First-principles data

Within RPBE, Ni on the Si site at the (113) twin boundary in C54 TiSi$_2$ (one solute atom per 0.72 nm², with a the shortest axis and c the longest) (remark: not checked against measurements) is found to have a solute binding energy at the most stable site relative to a substitutional site in bulk TiSi$_2$, negative if bound of -1.97 eV.